Calculated properties

| compound | space group | case | theory | mean electron mass [m_e] |
|---|---|---|---|---|
| Br1 C2 Cl1 La2 N4 | #6 | 1 + 1 superlattice | r2SCAN | 2.06 |